DFT results

Compound & Symmetry & System & Method & Result \\
\hline
Cr$_2$Ag$_2$GeS$_6$ & C2/m & - & HSE06 & calculated smallest direct band-gap energy E$_g$,dir 2.28 eV \\
LaCa$_4$Te$_5$ & I4/mmm & - & r2SCAN+rVV10 & ε$_2$^inter(0.5 eV) 0.18; ε$_2$^inter(0.75 eV) 10; ε$_2$^inter(1 eV) 2.2; ε$_2$^inter(1.25 eV) 0.99; ε$_2$^inter(1.5 eV) 1.4; ε$_2$^inter(2 eV) 0.63 \\
AuNi$_4$Mg & F$\bar{4}$3m & - & r2SCAN & PDOS(E$_F$) of nickel 3d orbitals per eV per atom of Ni 0.83; PDOS(E$_F$) of gold 5d orbitals per eV per atom of Au 0.092 \\
Ga$_4$CuMn$_2$ & I4/mmm & - & r2SCAN & V$_{zz}$(Mn) -2.00 ×10²¹ V/m²; EFG asymmetry parameter η at the Mn site 0.87; Mn quadrupolar coupling constant C$_Q$ (absolute value) 16.0 MHz; max. NQR freq. (Mn) 4.32 MHz; V$_{zz}$(Cu) 0.42 ×10²¹ V/m²; EFG asymmetry parameter η at the Cu site 0.00 \\
CrNaCs$_2$Br$_6$ & P$\bar{3}$m1 & - & r2SCAN+U+rVV10 shifted to the HSE06 gap & direct-transition absorption onset at α = 1 × 10⁴ cm⁻¹ 3.37 eV; calculated excess of the optical onset over the energy gap 0.28 eV; direct-transition absorption onset at α = 10 × 10⁴ cm⁻¹ 3.48 eV; absorption coefficient at 589 nm from direct transitions 0.00 per μm; limiting efficiency of a 0.5-micrometre-thick solar cell based on the direct absorption spectrum 1.8 % \\
MgZr2Ir2 & P4/mbm & - & r2SCAN & ⟨q$_{Bader}$⟩(Mg) 1.39 e; ⟨q$_{Bader}$⟩(Zr) 1.64 e; ⟨q$_{Bader}$⟩(Ir) -2.34 e \\
Cs3RbAg2As2 & Pm & - & r2SCAN+rVV10 & calculated band gap 1.2 eV \\
Ru$_3$LiO$_8$ & P2$_1$/c & 99Ru nuclear gamma resonance (NGR) spectrum & r2SCAN & site-averaged isomer shift δ$_{IS}$ (rel. to Ru metal) 0.04 mm/s \\
CuPt$_2$Co & R$\bar{3}$m & - & r2SCAN & ε$_2$^inter(3 eV) 13; ε$_2$^inter(5 eV) 5.2 \\
GaY$_4$GeTe$_2$ & P2/m & - & r2SCAN+rVV10 & interband ε$_2$ averaged over 800–2500 nm 18 \\
CeSrLi$_2$Cl$_8$ & P2/m & - & r2SCAN+rVV10 & m$_h$ at 12° to [100] 6.0 mₑ; hole mass 12° off the ab-plane normal 20 mₑ \\
TiY$_3$K$_3$S$_8$ & R$\bar{3}$m & - & r2SCAN+rVV10 & first-neighbor distance r(Ti–S) 2.50 Å; first-neighbor distance r(Y–S) 2.71 Å; first-neighbor distance r(K–S) 3.13 Å \\
half-Heusler BiPdSc & F$\bar{4}$3m & - & r2SCAN shifted to the HSE06 gap+SOC & absorption coefficient at 589 nm from direct transitions 43 per μm; limiting efficiency of a 0.5-micrometre-thick solar cell based on the direct absorption spectrum 3.2 % \\
C$_6$H$_4$O$_2$NI & P2$_1$ & - & r2SCAN+rVV10 & distance to the convex hull 500 meV/atom; E$_{coh}$ per atom 4.84 eV atom⁻¹; volumetric mass density 2.40 g/cm3; formation energy per atom including spin-orbit coupling -0.009 eV atom⁻¹ \\
NpPr$_3$Rb$_4$S$_8$ & R$\bar{3}$m & - & r2SCAN+rVV10 shifted to the HSE06 gap & static index of refraction (electronic only) 2.19; high-frequency dielectric constant 4.78; n at 589 nm 2.40; Δn (long-wavelength limit) 0.184; birefringence at 589 nm 0.366; direct-transition absorption onset at α = 1 × 10⁴ cm⁻¹ 1.90 eV \\
La8RuSn2 & C2/m & 119Sn Mössbauer spectrum & r2SCAN & δ$_{IS}$ (Sn, rel. to CaSnO$_3$ or SnO$_2$) 1.80 mm/s; ΔE$_Q$(Sn) 0.50 mm/s; V$_{zz}$(Sn) -5.38 ×10²¹ V/m²; EFG asymmetry parameter η at the Sn site 0.85 \\
Ba$_3$P$_3$O$_{10}$Cl & Pca2$_1$ & - & r2SCAN & distance to the convex hull 0.0 meV/atom; E$_{coh}$ per atom 5.65 eV atom⁻¹; volumetric mass density 4.10 g/cm3 \\
YCuS2 & Pnma & - & r2SCAN shifted to the HSE06 gap & calculated excess of the optical onset over the energy gap 0.28 eV; direct-transition absorption onset at α = 10 × 10⁴ cm⁻¹ 3.27 eV; absorption coefficient at 589 nm from direct transitions 0.00 per μm; limiting efficiency of a 0.5-micrometre-thick solar cell based on the direct absorption spectrum 4.8 % \\
TiCu2Zn3 & P4/mmm & - & r2SCAN & mean atoms-in-molecules (AIM) basin volume for Ti 12.1 Å3; mean atoms-in-molecules (AIM) basin volume for Cu 12.8 Å3; mean atoms-in-molecules (AIM) basin volume for Zn 14.3 Å3 \\
BiCaBa & P4/nmm & - & r2SCAN+rVV10 & DOS(E$_F$) 0.33 per eV per atom \\
GaPd$_3$Ni & C2/m & - & r2SCAN & ρλ along the worst axis 14.6 ×10⁻¹⁶ Ω m²; transport spin polarisation 44 % \\
RbAgIBr6 & Imm2 & - & r2SCAN+rVV10 & 4p-projected electron count per Rb site in the occupied bands 6.0; occupied Rb 4p band centre relative to the VBM -9.63 eV; 4d-projected electron count per Ag site in the occupied bands 9.6; occupied Ag 4d band centre relative to the VBM -3.69 eV; 5p-projected electron count per I site in the occupied bands 4.2; 4p-projected electron count per Br site in the occupied bands 5.4 \\
Ti$_2$CaO$_5$ & C2 & - & r2SCAN & 3d-projected electron count per Ti site in the occupied bands 2.0; occupied Ti 3d band centre relative to the VBM -3.49 eV; 2p-projected electron count per O site in the occupied bands 5.0; occupied O 2p band centre relative to the VBM -2.62 eV \\
C7H4AgBrO3 & P21/c & - & HSE06 & calculated smallest direct band-gap energy E$_g$,dir 3.64 eV; calculated band gap with SOC 3.58 eV \\
YLa$_2$Rb$_3$O$_6$ & C2/m & - & r2SCAN shifted to the HSE06 gap & direct-transition absorption onset at α = 1 × 10⁴ cm⁻¹ 4.97 eV; calculated excess of the optical onset over the energy gap 0.13 eV; direct-transition absorption onset at α = 10 × 10⁴ cm⁻¹ 5.54 eV; absorption coefficient at 589 nm from direct transitions 0.00 per μm; limiting efficiency of a 0.5-micrometre-thick solar cell based on the direct absorption spectrum 0.0 % \\
Ni$_2$Cr & Cmcm & - & r2SCAN & cell volume per atom 11 A^3/atom \\
Fe$_2$FrCl$_6$ & C2 & - & r2SCAN+U+rVV10 & distance to the convex hull 104 meV/atom; volumetric mass density 3.07 g/cm3; formation energy per atom including spin-orbit coupling -1.321 eV atom⁻¹ \\
Sn$_4$Ni$_8$MgSr & I422 & - & r2SCAN & V$_{zz}$(Sr) 10.5 ×10²¹ V/m²; EFG asymmetry parameter η at the Sr site 0.00; Sr quadrupolar coupling constant C$_Q$ (absolute value) 77.6 MHz; max. NQR freq. (Sr) 12.9 MHz; V$_{zz}$(Mg) 2.42 ×10²¹ V/m²; EFG asymmetry parameter η at the Mg site 0.00 \\
Ni$_2$LuGe$_2$ & I4/mmm & - & r2SCAN & first-neighbor distance r(Ni–Ge) 2.32 Å; first-neighbor distance r(Lu–Ge) 3.08 Å \\
TaTiSbO$_6$ & P$\bar{1}$ & - & r2SCAN & ⟨q$_{Bader}$⟩(Ti) 2.37 e; ⟨q$_{Bader}$⟩(Ta) 3.03 e; ⟨q$_{Bader}$⟩(Sb) 2.04 e; ⟨q$_{Bader}$⟩(O) -1.24 e \\
Al$_6$NiCo$_5$ & Cmmm & - & r2SCAN+SOC & Ni orbital moment for magnetization along the b axis 0.003 μ_B; m$_L$(Ni) with spins along the a direction 0.003 μ_B \\
Sc$_2$CBi & P6$_3$/mmc & - & r2SCAN & PDOS(E$_F$) of scandium 3d orbitals per eV per atom of Sc 0.40; PDOS(E$_F$) of carbon 2p orbitals per eV per atom of C 0.015; PDOS(E$_F$) of bismuth 6s orbitals per eV per atom of Bi 0.011; PDOS(E$_F$) of bismuth 6p orbitals per eV per atom of Bi 0.23 \\